DFT results

| formula | space group | case | method | remark | result | expt. |
|---|---|---|---|---|---|---|
| FeCoSi₄ (iron cobalt silicide) | R3̄m, rhombohedral | uniaxial strain ∥ [11̄00]: +2.4%, transverse dimensions constant | GGA-PBE | - | DOS within ~0.2 eV of EF 0.604 states/eV per atom | - |
| HfTiSi₄ (hafnium titanium silicide) | Amm2, orthorhombic | - | AM05 | - | DOS within ~0.2 eV of EF 0.234 states/eV per atom | - |
| W-Ag compound W₂Ag | Fmmm, orthorhombic | - | PBE+SOC | - | DOS within ~0.2 eV of EF 0.682 states/eV per atom; average Fermi velocity 4.734 10⁵ m/s | - |
| SnSi3C2Ge2 | Cm | - | GFN1-xTB (tight binding) | - | DOS within ~0.2 eV of EF 0.067 states/eV per atom | - |
| Ta-Pt-Al compound TaPtAl₂ | I4/mmm, tetragonal | - | WC | - | DOS within ~0.2 eV of EF 0.578 states/eV per atom; average Fermi velocity 3.575 10⁵ m/s | - |
| PbZnTe₂ (lead zinc telluride) | R3̄m, rhombohedral | - | SCAN | - | DOS within ~0.2 eV of EF 0.154 states/eV per atom; average Fermi velocity 5.905 10⁵ m/s | - |
| zinc-blende indium bismuthide | - | - | r²SCAN | doubtful | DOS within ~0.2 eV of EF 0.046 states/eV per atom | - |
| PbSi (lead silicide) | P6₃mc, hexagonal | - | GGA-PBEsol | doubtful | DOS within ~0.2 eV of EF 0.088 states/eV per atom | - |
| Cu-Al compound CuAl₃ | I4/mmm, tetragonal | - | SCAN | - | DOS within ~0.2 eV of EF 0.332 states/eV per atom; average Fermi velocity 13.01 10⁵ m/s | - |
| AuCu2Sn | Amm2 | +0.5% biaxial strain in the (001) plane | DFT-LDA | - | DOS within ~0.2 eV of EF 0.285 states/eV per atom | - |
| MgGeSi2N4 | I-4 | at 4 GPa | GGA-PBEsol | doubtful | DOS within ~0.2 eV of EF 0.046 states/eV per atom | - |
| TaNb₃CN₃ | R3m, rhombohedral | - | LDA (VWN) | - | DOS within ~0.2 eV of EF 0.419 states/eV per atom | - |
| GaAl₃As₄ (gallium aluminum arsenide) | P3̄m1, trigonal | -3.6% biaxial (112̄0) strain at constant perpendicular cell length | DFT-LDA | - | DOS within ~0.2 eV of EF 0.250 states/eV per atom | - |
| B11 TiCu | - | - | GGA-PBE | - | DOS within ~0.2 eV of EF 0.621 states/eV per atom; average Fermi velocity 3.802 10⁵ m/s | - |
| Ag-Cu-Sn compound Ag₂CuSn | Pmn2₁, orthorhombic | at a pressure of 10 GPa | SCAN | - | DOS within ~0.2 eV of EF 0.224 states/eV per atom | - |
| Fe | Im-3m | - | GGA-PBE | - | DOS within ~0.2 eV of EF 0.970 states/eV per atom; average Fermi velocity 3.888 10⁵ m/s; degree of spin polarisation around EF 38.49 %; arithmetic mean of the Voigt and Reuss shear moduli 69.33 GPa; VRH-averaged elastic modulus E 183.5 GPa; second-order elastic constant C11 248.0 GPa | shear modulus 81.4 GPa (polycrystal, 293 K, soft), Young's modulus 197 GPa (bcc), C11 237 GPa (α, bcc, single crystal, 298 K) |
| SrPbP (strontium lead phosphide) | P6̄m2, hexagonal | - | GGA-PBEsol | - | DOS within ~0.2 eV of EF 0.367 states/eV per atom; average Fermi velocity 6.380 10⁵ m/s | - |
| TiNbCuAl5 | P4/mmm | +2% biaxial strain in the (001) plane | GGA-PBEsol | - | DOS within ~0.2 eV of EF 0.816 states/eV per atom; energy difference ΔE with respect to the unstrained lattice 9.897 meV per atom; average in-plane normal stress (+ tensile, − compressive) 5.030 GPa | - |
| Ba₂BiTaO₆ (barium bismuth tantalum oxide) | P4/mmm, tetragonal | - | GGA-PBE | - | DOS within ~0.2 eV of EF 0.102 states/eV per atom | - |
| L12 Mg₃In | - | - | GGA-PBE | - | DOS within ~0.2 eV of EF 0.408 states/eV per atom; average Fermi velocity 10.46 10⁵ m/s; arithmetic mean of the Voigt and Reuss shear moduli 18.81 GPa; VRH-averaged elastic modulus E 48.72 GPa; second-order elastic constant C11 63.82 GPa; second-order elastic constant C12 27.40 GPa | - |
| Pt₃PdSi₄ (platinum palladium silicide) | Pm, monoclinic | +2% (010) biaxial strain | GGA-PBEsol | - | DOS within ~0.2 eV of EF 0.254 states/eV per atom; energy difference ΔE with respect to the unstrained lattice 8.319 meV per atom; average in-plane normal stress (+ tensile, − compressive) 4.530 GPa | - |
| nickeline (nickel arsenide) | P6₃/mmc, hexagonal | - | GGA-PBE | - | DOS within ~0.2 eV of EF 0.599 states/eV per atom; free-carrier plasma energy averaged over all directions 6.379 eV; intraband plasma frequency ωp (E ∥ ab) 6.343 eV; c-axis Drude plasma frequency 6.451 eV; ⟨ρλ⟩ (orientational average) 8.157 10⁻¹⁶ Ω m²; (ρλ)_ab 8.371 10⁻¹⁶ Ω m² | - |
| Ba2NbZrO6 | P4/mmm | - | r²SCAN | - | DOS within ~0.2 eV of EF 0.228 states/eV per atom | - |
| WMo₃N₄ (tungsten molybdenum nitride) | P3̄m1, trigonal | - | rSCAN | - | DOS within ~0.2 eV of EF 0.348 states/eV per atom | - |